α-cristobalite SiO2(101) with 4.9 single silanols per nm², band of the umbrella of CH3 bonded to Ga (2 modes per cell) at the reacting site after the step O-H* + GaMe3 → O-GaMe2* + CH4, 1.6 nm² cell by r2SCAN+rVV10 (remark: such values missed their lab check in r2SCAN+rVV10; the product may have lower forms) => intensity-weighted band center in the harmonic approximation 1229 cm⁻¹, harmonic wavenumber after deuteration (H → D) 957 cm⁻¹
Si(100)-(2×1):H with one H bonded to each Si of every dimer, band of the scissor of CH2 bonded to C and Si (one mode per cell) at the reacting site after the step Si-H* + Si(nPr)Cl3 → Si-Si(nPr)Cl2* + HCl, 1.2 nm² cell by r2SCAN+rVV10 (remark: the product may have lower forms) => harmonic frequency 1416 cm⁻¹, harmonic wavenumber after deuteration (H → D) 1042 cm⁻¹